Calculated properties

With DFT (r2SCAN), we obtain for Y3Pd2Zn3 (space group P-62m) an elastic constant (C11) of 100 GPa, an elastic constant (C12) of 64.4 GPa, an elastic constant (C13) of 63.6 GPa, an elastic constant (C33) of 110 GPa and an elastic constant (C44) of 31.7 GPa. With r²SCAN+rVV10, we obtain for C$_{16}$H$_{18}$CuN$_4$O$_{12}$ (space group P$\bar{1}$, no. 2) an elastic constant (C11) of 60.7 GPa, an elastic constant (C12) of 16.7 GPa, an elastic constant (C13) of 49.1 GPa, an elastic constant (C22) of 23.0 GPa, an elastic constant (C23) of 13.9 GPa and an elastic constant (C33) of 72.2 GPa.